First-principles data

compound & space group & system & method & remark & substitutional energy [eV] \\
\hline
boron nitride & - & C replacing N (C$_{\mathrm{N}}$) in a sheet, 1 out of 16 & SevenNet-0+D3(BJ) (machine-learned potential) & - & 4.13 \\
Sn$_2$PtS$_2$Se$_4$ & No. 8 & P replacing S (P$_{\mathrm{S}}$) (next to 2 Pt and 1 Sn), 1 out of 6 & PET-MAD-S 1.6 (machine-learned potential) & doubtful: it includes the strain energy of another functional's geometry & 1.52 \\
SnSi5 & P-3m1 & In substituting for Si (site 4 of 5), 1 in 30 & PBEsol & - & 0.74 \\
ordered Zr$_{0.5}$Ti$_{0.5}$H & No. 47 & Hf replacing Ti (Hf$_{\mathrm{Ti}}$), 1 out of 8 & PBE & doubtful: it includes the strain energy of another functional's geometry & -0.07 \\
NaZrAl$_4$ & No. 6 & Hg replacing Al (Hg$_{\mathrm{Al}}$) (site 1 of 4), 1 out of 16 & LDA & doubtful: it includes the strain energy of another functional's geometry & -0.09 \\
Sn$_2$Si$_4$CGe$_5$ & No. 1 & Bi replacing Sn (Bi$_{\mathrm{Sn}}$) (site 1 of 2), 1 out of 4 & r²SCAN & doubtful: it includes the strain energy of another functional's geometry & 1.02 \\
Ta$_2$NbC$_2$Si & No. 107 & Hf replacing Nb (Hf$_{\mathrm{Nb}}$), 1 out of 5 & PBE & - & -0.13 \\
ordered Mg$_{0.5}$Cd$_{0.5}$SiAs$_2$ & No. 82 & Sn replacing As (Sn$_{\mathrm{As}}$), 1 out of 20 & PET-MAD-S 1.6 (machine-learned potential) & - & 1.72 \\
magnesium aluminate & No. 74 & Si replacing Al (Si$_{\mathrm{Al}}$) (6-fold site), 1 out of 8 & PBE & - & 4.22 \\
molybdenite (molybdenum disulfide) & No. 194 & As replacing S (As$_{\mathrm{S}}$), doped at 1 in 16, biaxially strained by +0.75% in the (0001) plane & SevenNet-l3i5+D3(BJ) (machine-learned potential) & - & 1.45 \\
Be$_3$CuO$_4$ & No. 38 & Cl replacing O (Cl$_{\mathrm{O}}$) (next to 4 Be), 1 out of 16 & PBEsol & doubtful: it includes the strain energy of another functional's geometry & 1.83 \\
6H-silicon carbide & No. 186 & In replacing Si (In$_{\mathrm{Si}}$) (site 3 of 3), 1 out of 24 & PBE & - & 4.37 \\
CuAlCr$_4$S$_8$ & No. 119 & Sn replacing Cr (Sn$_{\mathrm{Cr}}$), 1 out of 8 & r2SCAN+rVV10 & doubtful: it includes the strain energy of another functional's geometry & 2.20 \\
ScGaAlInO$_6$ & No. 146 & Mg replacing Sc (Mg$_{\mathrm{Sc}}$), 1 out of 4 & r²SCAN & doubtful & 4.92 \\
Hf$_2$Zr$_3$NbN$_6$ & No. 156 & W replacing Nb (W$_{\mathrm{Nb}}$), 1 out of 4 & SevenNet-l3i5 (machine-learned potential) & - & 2.67 \\
WMoS2Se2 & P3m1 & Nb substituting for W, 1 in 4 & SevenNet-l3i5+D3(BJ) (machine-learned potential) & - & -0.50 \\
Sc4InN5 & C2/m & O substituting for N (next to 2 In and 4 Sc), 1 in 15 & PBE & - & -2.76 \\
ordered AlP$_{0.25}$As$_{0.5}$Sb$_{0.25}$ & No. 25 & Si replacing P (Si$_{\mathrm{P}}$), 1 out of 4 & MACE-MPA-0 (machine-learned potential) & - & 1.77 \\
ordered In$_{0.5}$Al$_{0.5}$P$_{0.75}$Sb$_{0.25}$ & No. 6 & As replacing P (As$_{\mathrm{P}}$) (site 2 of 3), 1 out of 12 & PW91 & doubtful: it includes the strain energy of another functional's geometry & 0.10 \\
HfZr$_2$CN$_2$ & No. 164 & P replacing C (P$_{\mathrm{C}}$), 1 out of 4 & RPBE & doubtful: it includes the strain energy of another functional's geometry & 1.35 \\
TiSi & Cmmm & Sc substituting for Ti, 1 in 16 & PBEsol & - & 0.28 \\
SrMnCoAs2 & I-4m2 & Fe substituting for Mn, 1 in 5 & PBEsol & doubtful & -0.21 \\
palladium & - & Ir at a substitutional site (Ir$_{\mathrm{Pd}}$), 1 out of 27 & PBEsol & - & 0.49 \\
ordered Ga$_{0.375}$Al$_{0.625}$P & No. 156 & S replacing P (S$_{\mathrm{P}}$) (next to 2 Al and 2 Ga), 1 out of 16 & MACE-MPA-0 (machine-learned potential) & - & -0.35 \\
MoSSe & No. 187 & Te replacing S (Te$_{\mathrm{S}}$), 1 out of 8 & PBE+D3(BJ) & - & 1.11 \\
MgCu2-type ZrZn$_2$ & - & Y replacing Zr (Y$_{\mathrm{Zr}}$), 1 out of 8 & PBEsol & - & 0.13 \\
GeSb$_2$S$_4$ & No. 160 & Se replacing S (Se$_{\mathrm{S}}$) (site 2 of 4), 1 out of 16 & PET-OMAD-S (machine-learned potential) & doubtful: it includes the strain energy of another functional's geometry & -0.04 \\
BiSb$_3$Te$_6$ & No. 8 & Ti replacing Sb (Ti$_{\mathrm{Sb}}$) (site 2 of 3), 1 out of 9 & PBE+D3(BJ) & - & -0.92 \\
PbSbS2Br & C2/m & P substituting for S (4-fold site), 1 in 12 & PET-OMAD-S+D3(BJ) (machine-learned potential) & - & 1.68 \\
Nb2CP & P63/mmc & As substituting for P, 1 in 8 & PET-OMAD-S (machine-learned potential) & - & 0.66 \\
Al$_2$CS & No. 160 & P replacing C (P$_{\mathrm{C}}$), -2% biaxial strain in the (0001) plane (indexed on the ordered cell), 1 in 7 & PET-OMat-S (machine-learned potential) & - & -0.39 \\
ordered LiTa$_{0.5}$Nb$_{0.5}$O$_3$ & No. 146 & Ti replacing Nb (Ti$_{\mathrm{Nb}}$), 1 out of 4 & PBEsol & - & 1.85 \\